Computed values

When a surface Hf atom (bonded to 5 O, and to Cl of the adsorbate; 0.9 Å below the adsorbate-free surface's top heavy atom; one of 2 alike) beside reacted TiCl4 (split into Cl3Ti (on Hf and O) and Cl (on Hf)) on clean m-HfO2(001) (coverage 0.95 per nm²) is calculated with PBEsol ΔSCF on r2SCAN+rVV10 geometries (remark: its lab check passed, but had no case like this; the surface is metastable, as it has a lower form; other products may be lower; less sure for a transition metal in a compound), the XPS chemical shift of Hf 4f7/2 from the substrate component is -0.15 eV.